First-principles data

| compound | symmetry | case | theory | remark | result |
|---|---|---|---|---|---|
| AlZrMg(10-10) surface | P-62m | 6.8 Å thick film | r²SCAN+rVV10 | doubtful: it includes the strain energy of another functional's geometry | E_surf 1.8 J/m² |
| rock-salt ScS | Fm-3m | Co substituting for Sc, 1 in 16 | DFT-PBEsol | doubtful: two programs disagree under PBEsol | energy of substitution 2.4 eV |
| Sn4Cu2Au | - | (0001)-oriented film, ≈9-Å-thick layer with the outermost Sn substituted by In, indices in the ordered crystal's lattice basis | DFT-PBEsol | - | DOS near E_F (about ±0.2 eV) 0.485 states/eV per atom |
| ordered W0.375Mo0.625 | Pmm2 | Mo-site Cr (site 4 of 5), x_Cr = 10% | DFT-HSE06 | - | DOS near E_F (about ±0.4 eV) 0.370 states/eV per atom |